According to PET-OMat-S (machine-learned potential), MgPd2Ag (Fm-3m) has a cell volume per atom of 16 A^3/atom. At the r2SCAN level, VRb₂Cl₃F (Immm) (under uniaxial strain of +2.4% in the [001] direction, other dimensions fixed) (remark: not the ground state) shows a net spin moment of 0.4 μB/atom. According to PBEsol, φ-In₂Ag (I4/mcm) (remark: without LO-TO splitting) has a highest Γ-point phonon frequency of 173 1/cm. According to HSE06, Sn₂Pb₄S₂Te₃Se (C2) has an E_f of -0.4 eV/atom. According to r²SCAN+rVV10, Ga₂Mn₄VTa (I4/mmm) (remark: doubtful) has a density of states within about 0.4 eV of the Fermi energy of 0.458 states/eV per atom, a near-EF spin polarization of 21.87 % and a maximum local spin moment of 3.067 Bohr magnetons. According to r²SCAN+D4, Zn₂CdBe₂Te₅ (I4̄m2) has an electron effective mass m* of 0.23 mₑ. At the r2SCAN level, LaCsSTe (R3m) shows a min. optical phonon freq. at Γ (imag. as negative) of 51.75 1/cm, a Tr(κL)/3 at 300 K of 1.658 W/(m·K), a phonon thermal conductivity κph in the plane normal to c at 300 K of 1.928 W/(m·K), a lattice thermal conductivity parallel to c (300 K) of 1.119 W/(m·K) and an average lattice thermal conductivity of the isotopically pure crystal at 300 K of 1.665 W/(m·K). According to PBEsol, KLu2FeS6 (R-3) has a min. optical phonon freq. at Γ (imag. as negative) of 31.14 1/cm. At the TASK level, NiCrBaAs₂ (I4̄m2) (+2.4% biaxial strain parallel to (100)) (remark: doubtful) shows a net spin moment of 0.4 μB/atom. According to BEEF-vdW, Cd₃BeS₂Se₂ (R3m) (+1% biaxial strain parallel to (101̄0)) has a strain energy of 1.067 meV per atom and a direction-averaged in-plane stress σip (positive for tension) of 0.808 GPa. At the PBEsol level, GaAlNb₈Ge₂ (P422) shows a C33 of 273.2 GPa, a C44 of 122.2 GPa, an ω_max(Γ) of the simulation cell of 398.6 1/cm, a ν_VRH of 0.274, an isotropic aggregate VP of 6.224 km s⁻¹ and an aggregate shear-wave velocity VS of 3.473 km s⁻¹. At the PBEsol level, LT-PtTiGe (pressure: 6 GPa) shows a min. optical phonon freq. at Γ (imag. as negative) of 212.1 1/cm, a Tr(κL)/3 at 300 K of 34.29 W/(m·K) and an average lattice thermal conductivity of the isotopically pure crystal at 300 K of 35.32 W/(m·K). According to PBEsol, CaNb2Ru3 (P4/mmm) has a min. optical phonon freq. at Γ (imag. as negative) of 78.55 1/cm, an ab-plane electron-phonon resistivity at 300 K of 29.02 μΩ cm, a ρc (phonon-limited, 300 K) of 23.68 μΩ cm, an e-ph coupling constant of 0.186 and a mean free path of electrons at 300 K of 17.23 nm. At the PET-OMat-S (machine-learned potential) level, ScZnAlO4 (R3m) shows an incompressibility of 171 GPa. At the r2SCAN level, HgPbSeTe (P3m1) shows a theoretical density of 6.780 g/cm3, an average nearest-neighbor distance ⟨dNN⟩ of 2.832 Å, a lattice parameter a of 4.503 Å, a lattice parameter c of 17.13 Å and a mean bond length between the Pb site and its 4 nearest neighbours of 3.084 Å. At the PBEsol level, PtPdBa₂Te₂ (Pc) (remark: doubtful: the gap is so narrow that the bands may be crossed or inverted) shows a computed Eg of 0.0 eV. At the BLYP level, AlAsO₄ (F4̄3m) shows an electron effective mass m* of 0.51 mₑ. According to HISS, Sr₂CN₂F₂ (P3̄m1) has a cell volume per atom of 17 A^3/atom. According to MACE-MPA-0 (machine-learned potential), Cr₂Mo₆Sc₃Zr (R3m) has an E_f of 0.0 eV/atom. According to r²SCAN+D3(BJ), WTi3SSe7 (P3m1) has a min. optical phonon freq. at Γ (imag. as negative) of 14.65 1/cm. At the RS-DDH level, InTlFr₂Br₆ (Fm3̄m) shows a computed Eg of 3.3 eV. According to LDA, AlZnCuTi (Pmmm) (in the TiAuZnAl lattice) (remark: without LO-TO splitting) has a highest Γ-point phonon frequency of 333 1/cm. At the r2SCAN level, ZrHfO₄ (I4₁/a) shows a theoretical density of 8.248 g/cm3, an average nearest-neighbor distance ⟨dNN⟩ of 2.061 Å, a lattice parameter a of 5.076 Å, a lattice parameter c of 10.43 Å and a mean bond length between the Zr site and its 4 nearest neighbours of 2.075 Å. According to PBEsol, Ba2InO3F (P4/nmm) (+2% biaxial strain in the (001) plane) has a cell volume per atom of 17 A^3/atom.